Simulation summary

RPBE gives a single Ru adatom at a close-packed step on vicinal V(110) (remark: the same calculation in r2SCAN+rVV10 missed its lab check on barriers; the program warned about an electronic state) a step-descent barrier by hopping, from the upper step edge of 1.541 eV and a step-descent barrier by exchange, from the upper step edge of 0.354 eV.